Compound & Space group & System & Method & Remark & Result \\
\hline
Pt4RhV3 & Amm2 & at a pressure of 12 GPa & r2SCAN & - & unit-cell edge length a 4.327 Å; lattice parameter b 5.338 Å; unit-cell parameter c 9.407 Å; crystal density 15.84 g/cm³; mean nearest-neighbour distance 2.637 Å; shortest Pt nearest-neighbour distance 2.629 Å \\
YPd4Cu2Si & R-3m & - & r2SCAN & - & unit-cell edge length a 4.377 Å; unit-cell parameter c 22.01 Å; crystal density 9.133 g/cm³; mean nearest-neighbour distance 2.524 Å; shortest Si nearest-neighbour distance 2.322 Å; largest Si–ligand distance in the first coordination shell 2.627 Å \\
Al6Rh2IrCo2Ru & Pmm2 & Pmm2 atomic arrangement with 17% mixed pairs & r2SCAN & - & unit-cell edge length a 2.951 Å; lattice parameter b 5.883 Å; unit-cell parameter c 8.749 Å; crystal density 8.514 g/cm³; mean nearest-neighbour distance 2.520 Å \\
MoW3S7Se & - & atomically thin sheet & r2SCAN & - & unit-cell edge length a 3.198 Å; lattice parameter b 11.08 Å; mean nearest-neighbour distance 2.416 Å; thickness t measured between outermost atomic centres 3.320 Å \\
Sn2VSe6 & P-31m & - & r2SCAN+rVV10 & not the ground state; doubtful & unit-cell edge length a 6.545 Å; unit-cell parameter c 5.927 Å; crystal density 5.756 g/cm³; mean nearest-neighbour distance 2.554 Å \\
CuZr2AsP & P3m1 & at a pressure of 10 GPa & r2SCAN & - & unit-cell edge length a 3.809 Å; unit-cell parameter c 12.88 Å; crystal density 7.219 g/cm³; mean nearest-neighbour distance 2.445 Å; shortest Cu nearest-neighbour distance 2.200 Å; largest Cu–ligand distance in the first coordination shell 2.201 Å \\
Li2RbTlTeSe & Pm & (001)-plane biaxial strain: -1.5% & PBEsol & - & unit-cell edge length a 7.548 Å; lattice parameter b 4.550 Å; unit-cell parameter c 18.68 Å; crystal density 5.283 g/cm³; mean nearest-neighbour distance 2.860 Å; shortest Te nearest-neighbour distance 2.743 Å \\
Pt2MnZr & P4/mmm & - & PBEsol & - & unit-cell edge length a 3.964 Å; unit-cell parameter c 3.939 Å; crystal density 14.39 g/cm³; mean nearest-neighbour distance 2.794 Å \\
Mo2Nb2CN3 & P3m1 & at a pressure of 6 GPa & r2SCAN & - & unit-cell edge length a 2.903 Å; unit-cell parameter c 11.45 Å; crystal density 8.582 g/cm³; mean nearest-neighbour distance 2.170 Å; shortest C nearest-neighbour distance 2.209 Å; largest C–ligand distance in the first coordination shell 2.214 Å \\
Hf6Co4Cu5Au & Amm2 & at 12 GPa & r2SCAN & - & unit-cell edge length a 6.222 Å; lattice parameter b 11.41 Å; unit-cell parameter c 6.519 Å; crystal density 13.07 g/cm³; mean nearest-neighbour distance 2.507 Å; shortest Cu nearest-neighbour distance 2.503 Å \\
Fe4Sb4Se3S & P1 & at 10 GPa & r2SCAN & - & unit-cell edge length a 5.920 Å; lattice parameter b 6.018 Å; unit-cell parameter c 6.023 Å; crystal density 8.266 g/cm³; mean nearest-neighbour distance 2.322 Å; shortest S nearest-neighbour distance 2.189 Å \\
Mo3NbSe6Te2 & P3m1 & (0001)-plane biaxial strain: -0.8% & r2SCAN+D3(BJ) & - & unit-cell edge length a 3.371 Å; unit-cell parameter c 26.50 Å; crystal density 7.068 g/cm³; mean nearest-neighbour distance 2.573 Å; shortest Mo nearest-neighbour distance 2.528 Å; largest Mo–ligand distance in the first coordination shell 2.703 Å \\
C2MgN2Se2 & P21/c & - & HSE06+D3 & - & unit-cell edge length a 5.567 Å; lattice parameter b 4.014 Å; unit-cell parameter c 12.91 Å; crystal density 2.700 g/cm³; mean nearest-neighbour distance 1.470 Å; conventional unit cell angle β 92.29 ° \\
CrGa & Pm-3m & +0.8% uniaxial strain along [111] & PBEsol & - & unit-cell edge length a 3.021 Å; crystal density 7.333 g/cm³; mean nearest-neighbour distance 2.610 Å; shortest Cr nearest-neighbour distance 2.610 Å; largest Cr–ligand distance in the first coordination shell 2.633 Å; avg. transverse strain εT -0.192 % \\
SnAlAgTe4 & I-4 & - & r2SCAN & - & unit-cell edge length a 6.326 Å; unit-cell parameter c 11.88 Å; crystal density 5.339 g/cm³; mean nearest-neighbour distance 2.685 Å \\
ZnTa3N & Cmcm & at a pressure of 2 GPa & r2SCAN & - & unit-cell edge length a 3.159 Å; lattice parameter b 10.72 Å; unit-cell parameter c 8.286 Å; crystal density 14.72 g/cm³; mean nearest-neighbour distance 2.253 Å; shortest Zn nearest-neighbour distance 2.618 Å \\